Relaxed structures from a DFT study of C on Si's site next to Zr on Si's site in SiO2 (P3221)

They can include metastable forms, forms that only their symmetry keeps from distorting, and reference structures, such as a clean host or a free molecule. Many lattices were held, and may come from another functional. Learned potentials proposed many of the starting structures, and made any amorphous part.

A supercell with the defect (1 C, 96 O, 46 Si and 1 Zr atoms, charge -1, net moment 1 μB), relaxed in HSE06:
144
Lattice="-12.2981 4.2602 0 -2.4596 -12.7805 0 7.3788 4.2602 10.8321" pbc="T T T"
Si -8.519 -6.278 0.031
Si -3.614 -6.273 0.009
Si -1.166 -1.969 0.014
O -4.75 -10.317 0.15
C -12.762 -7.345 0.307
O -11.846 -6.355 0.599
O -7.007 -6.11 0.568
O -2.134 -6.095 0.617
O -9.494 -1.77 0.607
O -4.61 -1.749 0.634
O -7.043 2.407 0.624
O -12.033 2.543 0.7
O -13.785 -7.4 1.121
O -2.177 -2.526 1.137
O -9.542 1.888 1.091
O -4.572 -6.75 1.221
O -7.06 -2.478 1.174
O -11.949 -2.435 1.165
O -4.616 1.666 1.162
Zr -3.178 -10.608 1.253
O -9.371 -6.762 1.312
Si -6.052 -6.536 1.806
Si -1.105 -6.436 1.809
Si -8.525 -2.244 1.802
Si -3.611 -2.236 1.807
Si -6.053 1.952 1.813
Si -10.959 2.09 1.812
Si -10.871 -6.607 1.88
O -1.678 0.675 2.286
O -4.17 -3.607 2.443
O -6.535 -7.905 2.501
O -9.04 -3.609 2.481
O -6.597 0.608 2.508
O -11.388 0.683 2.468
O -11.259 -7.946 2.678
O -1.489 -7.724 2.666
O -1.084 -5.194 2.835
O -3.338 -9.527 2.858
O -6.06 -5.358 2.917
O -10.95 -5.345 2.884
O -8.505 -1.106 2.944
O -5.976 3.114 2.927
O -3.507 -1.128 2.961
O 1.479 -1.111 3.015
Si -2.546 0.087 3.474
Si -7.504 -8.552 3.618
Si -10.013 -4.249 3.599
Si -5.121 -4.228 3.581
Si -0.1 -4.168 3.575
Si -7.578 0.012 3.636
Si -2.532 -8.433 3.665
Si -9.89 4.255 3.718
O -8.443 -7.398 4.233
O -6.048 -3.094 4.249
O -0.994 -3.004 4.222
O -3.556 1.134 4.209
O -3.598 -7.371 4.253
O -10.951 -3.129 4.269
O -8.505 1.167 4.261
O 1.463 1.183 4.256
O -4.197 -4.861 4.739
O 0.753 -4.887 4.74
O -1.61 -0.501 4.68
O -9.117 -4.926 4.758
O -6.712 -0.63 4.828
O -4.206 3.577 4.833
O -1.678 -9.1 4.873
O -9.065 3.604 4.955
Si -8.563 -6.295 5.397
Si 1.265 -6.253 5.414
Si -3.668 -6.234 5.381
Si -6.149 -2.006 5.439
Si -1.152 -1.874 5.362
Si -3.689 2.166 5.434
Si 1.296 2.265 5.437
Si -8.6 2.165 5.53
O -2.185 -6.025 5.96
O -7.129 -6.001 6.068
O -9.582 -1.762 6.062
O -4.712 -1.683 6.077
O 0.245 -1.652 6.133
O -2.247 2.411 6.115
O 2.731 2.486 6.134
O -7.195 2.234 6.298
O -2.223 -2.402 6.446
O 0.259 1.694 6.531
O -7.108 5.921 6.524
O -4.647 -6.708 6.571
O 0.247 -6.72 6.579
O -7.145 -2.566 6.578
O 2.61 -2.644 6.576
O -4.698 1.625 6.584
Si -6.102 -6.476 7.218
Si -1.238 -6.515 7.164
Si -8.581 -2.234 7.243
Si -3.644 -2.206 7.163
Si -1.18 1.921 7.212
Si 3.763 1.905 7.225
Si 1.208 -2.28 7.263
Si -6.08 1.844 7.407
O -4.135 -3.638 7.709
O -1.744 -7.897 7.817
O 3.154 -7.849 7.916
O 0.6 -3.64 7.867
O -1.638 0.544 7.908
O 3.229 0.529 7.866
O -4.128 4.92 7.868
O -1.31 -5.36 8.283
O 3.836 -5.324 8.317
O -6.435 0.544 8.298
O -6.012 -5.339 8.363
O -3.525 -1.168 8.389
O -1.073 3.046 8.359
O 3.906 2.978 8.405
O -5.956 3.124 8.393
O 1.38 -1.209 8.457
Si -4.932 -4.287 8.944
Si 2.23 -8.553 9.034
Si -0.368 -4.27 8.99
Si -0.148 4.192 8.992
Si -5.045 4.28 9.029
Si 2.315 -0.051 9.065
Si -2.607 -0.037 9.063
Si 4.694 -4.346 9.29
O 1.083 -7.554 9.572
O 3.735 -3.059 9.624
O -1.24 -3.099 9.669
O -3.529 1.14 9.665
O 1.373 1.097 9.688
O -1.115 5.243 9.716
O -5.961 5.436 9.68
O -5.687 -3.131 9.799
O -3.882 -5.004 9.921
O 0.456 -5.005 10.141
O 0.833 3.596 10.12
O -4.083 3.663 10.169
O 5.667 3.676 10.208
O -1.705 -0.629 10.271
O 3.256 -0.596 10.254
Si 1.119 -6.369 10.683
O 5.108 -5.049 10.656
Si 1.324 2.24 10.825
Si -3.582 2.276 10.811
Si -1.098 6.46 10.767
